The (001) surface of FeB-type TiSi (space group Pnma) (9.8 Å film) was studied in DFT (PBE), where its work function equals 4.09 eV.
The (110) surface of WMo2 (space group I4/mmm) (11.1 Å film) was studied in DFT-LDA, where its work function equals 4.84 eV.